Task: estimate the r²SCAN result for the recoil ejection of O from the surface of hydroxylated anatase TiO2(001), with 4.7 terminal OH per nm² (T = 0 K, cell area A = 1.28 nm², outward recoil ⊥ surface, O bound to 2 substrate Ti atoms, height −1.62 Å relative to the topmost atom).
Answer: mean O–Ti anchoring bond length, pre-kick 1.81 Å, pre-kick Bader charge of the kicked O -1.05 e and avg. Bader charge (bonded Ti neighbors, pre-kick) 2.23 e